Calculated properties

Formula & Symmetry & System & Method & Remark & Result \\
\hline
gaseous InMe(OiPr) & - & name: isopropoxo(methyl)indium & binary-encounter-Bethe (BEB) theory on G0W0 levels//ωB97X-D3(BJ) & not checked against measurements & E(σ_max) for electron-impact ionization 75 eV \\
α-Al2O3 & R-3c, No. 167 & Zr–F complex (Zr_{Al}–F_{O}), charge-state-specific ground-state geometry & DFT-HSE06 & the spin is unsure; the supercell may bias an open shell's anisotropy; not checked against measurements & CTL (0/-1) referenced to the valence band edge, cell volume changed hydrostatically by -1.5% 6.638 eV; CTL (0/-1) referenced to the valence band edge, cell volume changed hydrostatically by +1.5% 6.675 eV; defect level E(0/-1) − Ev, (001) biaxial strain of -2% 6.944 eV; defect level E(0/-1) − Ev in the most stable orientation, uniaxially stressed along [100] to -1% strain 6.694 eV; defect level E(0/-1) − Ev in the most stable orientation, uniaxially stressed along [100] to +1% strain 6.584 eV \\
alpha-BeO & - & Re at the Be position (Re_{Be}) & DFT-r2SCAN & this charge state isn't settled & Bader charge of the Re atom in charge state -2 -0.09 e \\
4H-SiC & P6_3mc, No. 186 & vacancy–Sc complex (V_{C}–Sc_{Si}), 4H polytype, charge -2, spin 1/2, on the hexagonal site of C and the quasi-cubic site of Si, about Cs symmetry, nucleus: Si with 4 C at 1.88 to 1.89 Å, 5.15 Å from the atom with the most spin, mean of 2 alike & DFT-HSE06 & - & Voronoi spin population of the atom 0.021 electrons; PAW-sphere s spin population of the atom 0.004 electrons; Np↑ − Np↓ in the atom's PAW sphere 0.009 electrons; d contribution to the site's PAW-sphere spin magnetisation 0.003 electrons \\